RPBE ΔSCF on r2SCAN+rVV10 geometries gives a surface Ni atom (bonded to 4 Si, and to Cl and Ta of the adsorbate; 0.4 Å above the adsorbate-free surface's top heavy atom) beside reacted TaCl5 (split into Cl3Ta (on Ni and Si) and 2 × Cl (on Si)) on bare NiSi(010), in the setting Pnma, whose b is the shortest axis (coverage 0.89 per nm²) (remark: its lab check passed, but had no case like this; the thin slab distorts; the surface is metastable, as it has a lower form; other products may be lower) a Ni 2p3/2 binding energy shift relative to the substrate peak of -0.76 eV. r2SCAN+rVV10 predicts that one Cr atom on a free-standing pristine PtSe2 monolayer with the octahedral 1T structure (adatom binding site, substrate supercell of 48 atoms) has a HOMO energy referenced to vacuum at the atom-bearing face of -4.78 eV and a LUMO energy relative to the vacuum level on the atom's side of -4.14 eV.